Calculated properties

Compound & Symmetry & Case & Functional & Result \\
\hline
Sr2Ti2AsSbOF2 & I4mm & - & DFT (PBEsol) & lowest optical phonon at the zone centre (negative if imaginary) 79.03 cm⁻¹ \\
ordered Mg0.2Cd0.8S0.6Se0.4 & Cm & Cd-site Bi (next to 4 Se), 1 in 12 & B3PW91 & calculated widest gap near the Fermi level 1.059 eV; calculated gap between filled and empty levels 0.917 eV; net spin moment of the cell 1 μB; largest spin moment on one atom 0.347 μB \\